GGA-PBEsol gives VFe2Be [Fm-3m] a density of 7.121 g/cc, a mean nearest-neighbour (NN) spacing of 2.351 angstrom, an a-axis lattice constant of 5.430 angstrom and an average distance from the Be site to its 8 nearest neighbors of 2.351 angstrom.